The reaction O-H* + Ru(cymene)(chd) → O-Ru(cymene)(chd·H)* (Ru(cymene)(chd) = (1,3-cyclohexadiene)(p-cymene)ruthenium) at a full inhibitor layer of acetic acid (bound by AcOH + OH* → C2H3O2* + H2O; 0.7 per nm²) on methylated amorphous SiO₂ as a model for SiOCH, with 2.8 Si–CH₃ nm⁻² and 1.4 OH nm⁻² (10 Pa gas pressure, 1.45 nm² cell) was studied in transition-state theory on HSE06-D3(BJ)//r2SCAN+rVV10 (remark: not checked against measurements; from a constrained structure, not a true saddle; one patch of a glass that a learned potential made; the slab may have a lower form; with estimated vibrations), where its Arrhenius activation energy of the reaction from the adsorbed state at 250 °C equals 2.10 eV, its log10 of the surface reaction rate constant relative to the adsorbed state, k in s⁻¹, T = 250 °C equals -8.4, its log10 k_r (reverse reaction, k_r in s⁻¹) at 250 °C equals -0.1 and its log10(forward TOF / s⁻¹) at 250 °C, without the back reaction equals -15.8.